* ordered In0.5Ga0.5S (space group I222, #23), cell parameters taken from InGaSe2: DFT-PBEsol (remark: doubtful: the gap is so narrow that the bands may be inverted) conduction-band effective mass 0.39 m_e